Calculated properties

At the HSE06 level, neutral Al on the Ga site (Al_Ga) (site 1 of 4) in In2Ga4AlAs7 (R3m, #160) (periodic cell with 56 atoms) shows a mean radial shift ⟨Δr⟩ of the defect's first neighbours (negative if inward) of -0.004 Å and a maximum host-atom displacement Δr_max of 0.005 Å.

At the PBEsol level, a La-on-Mo substitution (La_Mo) in A15 Mo3Sn (4.17% La doping) shows an electronic DOS in a window of about ±0.4 eV centered on the Fermi energy of 0.587 states/eV per atom.